r2SCAN predicts that Chevrel phase Mo<sub>6</sub>LuS<sub>8</sub> has a colour parameter L* of 74, a colour parameter a* of 0.00, a CIELAB b* of 7 and a chroma (C*<sub>ab</sub>) of 7.
r2SCAN gives CaPdIn5 [P4/mmm] a colour parameter L* of 89, a colour parameter a* of 0.00, a CIELAB b* of 6 and a chroma (C*<sub>ab</sub>) of 6.
r2SCAN predicts that AuPt<sub>2</sub>Mg<sub>6</sub> [Immm, #71] has a colour parameter L* of 89, a colour parameter a* of 1, a CIELAB b* of -1 and a chroma (C*<sub>ab</sub>) of 2.
r2SCAN gives InZn<sub>8</sub>Ag<sub>4</sub> [Pmm2, #25] a colour parameter L* of 87, a colour parameter a* of 0.00, a CIELAB b* of -1 and a chroma (C*<sub>ab</sub>) of 1.
r2SCAN predicts that Sr<sub>2</sub>GeN<sub>2</sub> [P4<sub>2</sub>/mbc, #135] has a colour parameter L* of 53, a colour parameter a* of 1, a CIELAB b* of -6 and a chroma (C*<sub>ab</sub>) of 7.
r2SCAN gives Ca<sub>4</sub>SiSb [P4/mmm, #123] a colour parameter L* of 62, a colour parameter a* of -2, a CIELAB b* of -4 and a chroma (C*<sub>ab</sub>) of 4.
r2SCAN predicts that Al<sub>5</sub>Cu<sub>2</sub> [C2/c, #15] has a colour parameter L* of 90, a colour parameter a* of 1, a CIELAB b* of -3 and a chroma (C*<sub>ab</sub>) of 3.
r2SCAN gives GaZn<sub>6</sub>Mg [Pmm2, #25] a colour parameter L* of 91, a colour parameter a* of 1, a CIELAB b* of -3 and a chroma (C*<sub>ab</sub>) of 3.
r2SCAN gives CoLa<sub>3</sub>C<sub>4</sub> [C2/m, #12] a colour parameter L* of 73, a colour parameter a* of 0.00, a CIELAB b* of 8 and a chroma (C*<sub>ab</sub>) of 8.
r2SCAN gives Al<sub>2</sub>MnCr [P4mm, #99] a colour parameter L* of 77, a colour parameter a* of 1, a CIELAB b* of 1 and a chroma (C*<sub>ab</sub>) of 2.
r2SCAN gives Zn<sub>6</sub>AuTi [P4/mmm, #123] a colour parameter L* of 81, a colour parameter a* of 0.00, a CIELAB b* of 0.00 and a chroma (C*<sub>ab</sub>) of 0.00.
r2SCAN+rVV10 gives Y<sub>6</sub>Sb<sub>3</sub>As<sub>2</sub>Te [C2/m, #12] a colour parameter L* of 67, a colour parameter a* of 1, a CIELAB b* of 1 and a chroma (C*<sub>ab</sub>) of 1.
r2SCAN gives FeTiZr [Imma, #74] a colour parameter L* of 82, a colour parameter a* of -2, a CIELAB b* of 6 and a chroma (C*<sub>ab</sub>) of 6.
r2SCAN predicts that In<sub>4</sub>RuBa [Pmma, #51] has a colour parameter L* of 78, a colour parameter a* of 0.00, a CIELAB b* of 3 and a chroma (C*<sub>ab</sub>) of 3.
r2SCAN gives Ga<sub>3</sub>Pd<sub>4</sub>Mg<sub>2</sub> [C2/m, #12] a colour parameter L* of 82, a colour parameter a* of 3, a CIELAB b* of 14 and a chroma (C*<sub>ab</sub>) of 14.
r2SCAN predicts that RuB [Immm] has a colour parameter L* of 68, a colour parameter a* of 3, a CIELAB b* of -2 and a chroma (C*<sub>ab</sub>) of 3.
r2SCAN gives Ga<sub>4</sub>Au<sub>3</sub>Ba<sub>2</sub>Si [P-4m2, #115] a colour parameter L* of 80, a colour parameter a* of 0.00, a CIELAB b* of 5 and a chroma (C*<sub>ab</sub>) of 5.
r2SCAN gives Sc4RuRh2Sn [R-3m] a colour parameter L* of 68, a colour parameter a* of 3, a CIELAB b* of -3 and a chroma (C*<sub>ab</sub>) of 4.
r2SCAN gives AlZnPd<sub>4</sub>Hf<sub>2</sub> [P-3m1, #164] a colour parameter L* of 65, a colour parameter a* of 7, a CIELAB b* of -10 and a chroma (C*<sub>ab</sub>) of 12.
r2SCAN predicts that Al<sub>4</sub>Cu<sub>9</sub>Ca [I4/mcm, #140] has a colour parameter L* of 83, a colour parameter a* of 3, a CIELAB b* of 7 and a chroma (C*<sub>ab</sub>) of 7.
r2SCAN predicts that Ba2Ag4InGa3 [P-4m2] has a colour parameter L* of 86, a colour parameter a* of -4, a CIELAB b* of 7 and a chroma (C*<sub>ab</sub>) of 8.
r2SCAN predicts that CuPdBaGe<sub>2</sub> [I-4m2, #119] has a colour parameter L* of 78, a colour parameter a* of 0.00, a CIELAB b* of 5 and a chroma (C*<sub>ab</sub>) of 5.
r2SCAN gives Mg2PdZn3 [R-3m] a colour parameter L* of 86, a colour parameter a* of -1, a CIELAB b* of 7 and a chroma (C*<sub>ab</sub>) of 7.
r2SCAN+rVV10 gives AlLa<sub>2</sub>CaN [P4/mmm, #123] a colour parameter L* of 75, a colour parameter a* of 0.00, a CIELAB b* of 3 and a chroma (C*<sub>ab</sub>) of 3.
r2SCAN gives Pt<sub>4</sub>RhSc<sub>5</sub> [P4/mmm, #123] a colour parameter L* of 78, a colour parameter a* of -2, a CIELAB b* of 43 and a chroma (C*<sub>ab</sub>) of 43.
r2SCAN gives Ga<sub>4</sub>InZn [C2/m, #12] a colour parameter L* of 94, a colour parameter a* of 0.00, a CIELAB b* of 0.00 and a chroma (C*<sub>ab</sub>) of 0.00.
r2SCAN predicts that AlGa<sub>3</sub>Hf<sub>2</sub> [Cmmm, #65] has a colour parameter L* of 78, a colour parameter a* of 0.00, a CIELAB b* of -1 and a chroma (C*<sub>ab</sub>) of 1.
r2SCAN predicts that Zn<sub>3</sub>NiSr [Pm-3m, #221] has a colour parameter L* of 73, a colour parameter a* of 0.00, a CIELAB b* of -13 and a chroma (C*<sub>ab</sub>) of 13.
r2SCAN gives Pt<sub>6</sub>Sr<sub>2</sub>SiB [R-3m, #166] a colour parameter L* of 78, a colour parameter a* of 2, a CIELAB b* of 0.00 and a chroma (C*<sub>ab</sub>) of 2.
r2SCAN+rVV10 gives CaZrSb [I4/mmm] a colour parameter L* of 65, a colour parameter a* of 1, a CIELAB b* of -2 and a chroma (C*<sub>ab</sub>) of 2.
r2SCAN gives NiTi<sub>4</sub>Hf [P4/mmm, #123] a colour parameter L* of 79, a colour parameter a* of 3, a CIELAB b* of 9 and a chroma (C*<sub>ab</sub>) of 9.
r2SCAN+rVV10 predicts that La<sub>6</sub>Sb<sub>3</sub>Se<sub>2</sub>S [C2/m, #12] has a colour parameter L* of 61, a colour parameter a* of -3, a CIELAB b* of -4 and a chroma (C*<sub>ab</sub>) of 5.